Crystal; Functional; Remark; Adsorption energy difference between the foot of the step and the terrace (step minus terrace, negative if the step is favored) [eV]
a single Ta adatom at a B step (with a triangular microfacet) of Cu(111); RPBE; "the adatom is metastable, as it's lower once it enters or rearranges the surface; functionals disagree on its spin"; -1.091